Simulation summary

Crystal & Symmetry & Case & Theory & Remark & Result \\
\hline
Mo((CH$_3$)$_3$CN)2Cl$_2$* → Mo((CH$_3$)$_3$CN)2Cl* + Cl* on Mo(110) with 11.4 O nm⁻² preadsorbed & - & slab cell with a surface area of 1.75 nm² & harmonic transition-state theory on rev-vdW-DF2 & this method missed its lab check on clean surfaces' barriers; the layer has a lower arrangement that the search missed; the barrier may be too high, as the path starts above the reactants' lowest state; the layer rearranges into a higher form than its reference, and a lower one may exist; may be too fast, as any rise to the separated fragments isn't counted & log10 of the reaction probability per collision from the gas (300 °C, if the layer doesn't block it) -0.1 \\
amorphous indium gallium zinc oxide with an atomic ratio of In:Ga:Zn = 3:2:1 & - & In atom (with a share of the trapped electrons; neighbours O at 2.14, 2.19, 2.20 and 2.29 Å; nearest metal Ga at 2.58 Å; 1.57 Å from the defect) at an O vacancy (charge 0; the missing O was bonded to 1 In, 2 Ga and 1 Zn; nearest metals In at 1.6 Å, Ga at 1.6 Å, Ga at 2.7 Å, Zn at 3.1 Å and Ga at 3.2 Å) & LAK ΔSCF on r²SCAN geometries & not checked against measurements; a learned potential made the glass; the structure isn't a minimum in HSE06 & core-level In 3d binding-energy shift (relative to its element's mean in the defect-free film) -0.41 eV \\
Co & Fm-3m, No. 225 & substitutional Zr dopant (Zr$_\text{Co}$) & RPBE & - & local moment on the solute -0.4 μB; change in the total moment from the defect -4.6 μB \\
substitutional Co on Si sites at the (101) twin boundary in C54 TiSi$_2$ & - & 1.24 nm⁻² solute, setting a < b < c & r²SCAN + Landauer transport & this method missed its lab check on pure metals' clean boundaries; what a magnetic solute adds depends strongly on the functional; the functionals differ on the solute's moment; may not be converged & specific resistance of one spin channel alone (spin up) 2.28 fΩ m²; specific resistance of one spin channel alone (spin down) 2.53 fΩ m² \\
4H-CSi & P6$_3$mc, No. 186 & complex of a C self-interstitial and Si-site Sc (C$_\text{i}$–Sc$_\text{Si}$), 4H polytype, charge -2, spin 1/2, on the quasi-cubic site of Si, about Cs symmetry, nucleus: C with 4 Si at 1.85 to 1.90 Å, 2.89 Å from the atom with the most spin, mean of 2 alike & DD-PBE0 on HSE06 geometries & - & isotropic ¹³C hyperfine coupling a 9.89 MHz; axial ¹³C hyperfine coupling b (A∥ = a + 2b) 1.16 MHz; net spin on the atom (in its Voronoi cell) 0.011 electrons \\
the reaction CF2C(O)CHC(CF3)O* → CF3C(O)CHC(CF)O* + F* on Al/Cu-terminated θ-CuAl2(101) & - & - & rev-vdW-DF2 & not checked against measurements & reaction energy (each species adsorbed separately) -2.23 eV \\
amorphous gallium-zinc oxide (1:5 Ga:Zn) & - & Zn atom (bonded to 4 O; to 3 O without the defect; 3.49 Å from the defect) at an O vacancy (charge 0; the missing O was bonded to 2 Ga and 1 Zn; nearest metals Ga at 1.6 Å, Ga at 1.8 Å, Zn at 2.5 Å, Zn at 3.0 Å and Zn at 3.4 Å) & DFT (r2SCAN) & such values missed their lab check; a learned potential made the glass; the sign means little, as η is near 1 & quadrupole coupling C_Q of ⁶⁷Zn 39.6 MHz; field-gradient asymmetry η 0.95 \\
zinc-blende GaP & F-43m, No. 216 & Ga-site Au (Au$_\text{Ga}$), charge -1, spin 1/2, about Cs symmetry, nucleus: P with 4 Ga at 2.35 to 2.37 Å, 3.84 Å from the atom with the most spin & DD-PBE0 on HSE06 geometries & - & net spin on the atom (in its Voronoi cell) 0.018 electrons \\